Calculated properties

1. free-standing (001) slab of monoclinic (P21/c) Hf$_{0.5}$Zr$_{0.5}$O$_2$ with 6 cation layers, alternating Hf/Zr planes, (1×2) surface cell, no adsorbates: r2SCAN+rVV10 (remark: not checked against measurements) effective coordination number (ECoN) of cation layer 1, counted from the surface (average of the two surfaces) 4.9, effective coordination number (ECoN) of cation layer 2, counted from the surface (average of the two surfaces) 6.5, effective coordination number (ECoN) of cation layer 3, counted from the surface (average of the two surfaces) 6.7
2. free-standing (010) slab of monoclinic (P21/c) ZrO$_2$ with 6 cation layers, 2 NH$_3$ adsorbed on each surface per 27 Å² cell: r2SCAN+rVV10 (remark: not checked against measurements) effective coordination number (ECoN) of cation layer 1, counted from the surface (average of the two surfaces) 6.5, effective coordination number (ECoN) of cation layer 2, counted from the surface (average of the two surfaces) 6.7, effective coordination number (ECoN) of cation layer 3, counted from the surface (average of the two surfaces) 6.7
3. free-standing (011) slab of monoclinic (P21/c) HfO$_2$ with 7 cation layers, pristine surface: r2SCAN+rVV10 (remark: not checked against measurements) effective coordination number (ECoN) of cation layer 1 from the higher-vacuum-level surface 4.6, effective coordination number (ECoN) of cation layer 2 from the higher-vacuum-level surface 6.2, effective coordination number (ECoN) of cation layer 3 from the higher-vacuum-level surface 6.8, effective coordination number (ECoN) of cation layer 4 from the higher-vacuum-level surface 6.7, effective coordination number (ECoN) of cation layer 5 from the higher-vacuum-level surface 6.8, effective coordination number (ECoN) of cation layer 6 from the higher-vacuum-level surface 6.4
4. a free-standing (112) film of 6 cation layers cut from anatase (I41/amd) TiO2, with 2 H2O taken up on each face per 29 Å² cell: r2SCAN+rVV10 (remark: not checked against measurements) effective coordination number (ECoN) of cation layer 1, counted from the surface (average of the two surfaces) 5.1, effective coordination number (ECoN) of cation layer 2, counted from the surface (average of the two surfaces) 6.0, effective coordination number (ECoN) of cation layer 3, counted from the surface (average of the two surfaces) 6.0
5. unsupported 8-cation-layer slab model of the (0001) surface of α-Al$_2$O$_3$ (corundum, R-3c), both surfaces with 1 × (2 Cl in place of one O) per 20 Å² cell each, indexed to a 4.8 Å × 4.8 Å × 13.0 Å cell: r2SCAN+rVV10 (remark: not checked against measurements) effective coordination number (ECoN) of cation layer 1, counted from the surface (average of the two surfaces) 4.9, effective coordination number (ECoN) of cation layer 2, counted from the surface (average of the two surfaces) 5.6, effective coordination number (ECoN) of cation layer 3, counted from the surface (average of the two surfaces) 5.8, effective coordination number (ECoN) of cation layer 4, counted from the surface (average of the two surfaces) 5.8
6. isolated ZnO(10-10) slab of 4 cation planes built from the P6_3mc wurtzite phase, pristine surface: r2SCAN+rVV10 (remark: not checked against measurements) effective coordination number (ECoN) of cation layer 1, counted from the surface (average of the two surfaces) 3.4, effective coordination number (ECoN) of cation layer 2, counted from the surface (average of the two surfaces) 4.0